Within rSCAN, CrFePtPd (Pmm2, #25) (on the lattice of CrFePtNi) is found to have a density of states N(E) averaged over approximately EF ± 0.4 eV of 0.701 states/eV per atom and a max. atomic spin moment ms of 3.130 μ_B.
Cs₃KRb₂Cl₃Br₃ (Cmm2, #35) (+2.4% biaxial strain in the (010) plane) was studied in DFT-PBE, where its energy relative to the unstrained structure equals 2.708 meV atom⁻¹ and its mean in-plane normal stress in the tension-positive convention equals 0.509 GPa.
Within DFT-PBE, VTi₂Si₆ (Fmmm, #69) is found to have a density of states N(E) averaged over approximately EF ± 0.2 eV of 0.656 states/eV per atom.
BeMn₂Co₅C₂ (P4/mbm, #127) was studied in DFT-PBE, where its max. atomic spin moment ms equals 3.170 μ_B.
CdHgZn2S4 (P1) (Cm order with 54% unlike pairs) was studied in HSE06@PBE, where its computed band-gap energy equals 1.97 eV.
CoPt₂Ni (Pmmm, #47) was studied in EAM (force field), where its volume equals 12.8 Å³ per atom.
CaSrNb₂O₆ (Pmm2, #25) was studied in DFT-r2SCAN, where its density of states N(E) averaged over approximately EF ± 0.2 eV equals 0.264 states/eV per atom.
Within DFT-r2SCAN, Ir₃CrO₆ (Cmmm, #65) is found to have a net spin moment of 0.00 μB per atom.
Al₂GaP₃ (Imm2, #44) was studied in PET-MAD-S 1.6 (machine-learned potential), where its volume equals 20.4 Å³ per atom.
PbCdS₂ (Cm, #8) (on the lattice of PbCdSe2) was studied in rev-vdW-DF2 (remark: doubtful: a control may not isolate what it is meant to, or may not be quite as described), where its average distance from each atom to its closest neighbor equals 2.596 angstrom and its mean S-site bond distance (CN = 5) equals 2.981 angstrom.
Within rev-vdW-DF2, NbWS₂Te₂ (P-6m2, #187) (-3.6% biaxial strain in the (0001) plane) is found to have a unit-cell parameter a of 3.291 angstrom, a length of lattice vector c of 13.20 angstrom, a ρ of 7.998 g/cm³, an average distance from each atom to its closest neighbor of 2.595 angstrom, a minimum first-shell distance around W of 2.721 angstrom and a largest W–ligand distance in the first coordination shell of 2.721 angstrom.
Within MACE-MPA-0 (machine-learned potential), Mn4Te3Se (R-3m) is found to have a volume of 23.2 Å³ per atom.
ordered Si₀.₁₈₇₅Ge₀.₈₁₂₅ (P3m1, #156) was studied in r2SCAN+SOC, where its computed band-gap energy equals 0.24 eV.
Ga₆N₅P (P3m1, #156) was studied in PET-OMat-S (machine-learned potential), where its wavenumber of the lowest-lying optical phonon at the Brillouin zone centre (negative if imaginary) equals 60.96 cm^-1.
NbCl₂Br₂ (Cm, #8) (at 1.5 GPa) was studied in PBE+D3(BJ), where its unit-cell parameter a equals 11.68 angstrom, its lattice constant b equals 6.899 angstrom, its length of lattice vector c equals 8.260 angstrom, its ρ equals 4.351 g/cm³, its average distance from each atom to its closest neighbor equals 2.432 angstrom and its minimum first-shell distance around Br equals 2.458 angstrom.
Within DFT (LDA), SrLa₂FeO₆ (R-3, #148) (remark: doubtful: it includes the strain energy of another functional's geometry) is found to have an E_f of -2.95 eV per atom.